Computed values

r2SCAN meta-GGA run on amorphous InGaZnO4 generated with a cooling rate of 3 K/ps, Zn atom (bonded to 4 O; 2.50 Å from the defect) at interstitial H (charge -1; as a hydroxyl; nearest metals Zn at 2.5 Å, Ga at 2.7 Å, Ga at 2.8 Å, Zn at 2.8 Å and In at 2.9 Å) (remark: not checked against measurements; a learned potential made the glass; metals trap two of the electrons, and in HSE06 such forms are almost never as stable as charge +1; without the cell's charged background, about 0.2 eV higher per unit of positive charge; with the core hole its sign may differ) finished: initial-state ΔBE(Zn 1s) vs. the Zn mean in the defect-free film = -0.01 eV, initial-state contribution to the Zn 1s binding energy shift, referenced to the same atom with no defect present = -0.29 eV